First-principles data

Formula & System & Functional & Remark & Result \\
\hline
pristine monoclinic HfO2(-111) & Cl atom (bonded to Si, and to Hf of the surface; Cl-Si 2.37 Å, Cl-surface Hf 2.70 Å; one of 2 alike) of intact adsorbed Si2Cl6, coverage 0.76 × 10¹⁴ cm⁻² & r2SCAN ΔSCF on r2SCAN+rVV10 geometries & its lab check passed, but had no case like this; at best metastable, as a reacted form is lower & BE(Cl 2p3/2) relative to E_vac of the surface prior to adsorption (single-line experimental calibration) 203.68 eV \\
β-Si3N4 (0001) covered by 6.0 F and 6.0 NH per square nanometre & Cl atom (bonded to Ta; Cl-Ta 2.24 Å) of intact adsorbed TaCl5, coverage 0.67 × 10¹⁴ cm⁻² & r2SCAN ΔSCF on r2SCAN+rVV10 geometries & its lab check passed, but had no case like this & BE(Cl 2p3/2) relative to E_vac of the surface prior to adsorption (single-line experimental calibration) 205.56 eV \\
CoSi2(111) without adsorbates, its outer trilayer consisting of one Co plane between two Si planes & Cl atom (bonded to Si of the surface; one of 2 alike) of reacted PCl3 (split into P (on Co and Si), 2 × Cl (on Si) and Cl (on Co and Si)), coverage 0.91 × 10¹⁴ cm⁻² & r2SCAN ΔSCF on r2SCAN+rVV10 geometries & its lab check passed, but had no case like this; other products may be lower & Cl 2p3/2 BE (vs. EF, one-point calibration to experiment) 198.34 eV \\
(100)-oriented Si0.5Ge0.5 in the 2×1 dimer reconstruction with one chemisorbed H at every dimer atom & Cl atom (in Cl3Zr; bonded to Zr; one of 3 alike) of the adsorbed product of the step Si-H* + ZrCl4 → Si-ZrCl3* + HCl, coverage 0.82 × 10¹⁴ cm⁻² & PBEsol ΔSCF on r2SCAN+rVV10 geometries & its lab check passed, but had no case like this; one random arrangement of the alloy; the product may have lower forms & BE(Cl 2p3/2) relative to E_vac of the surface prior to adsorption (single-line experimental calibration) 203.94 eV \\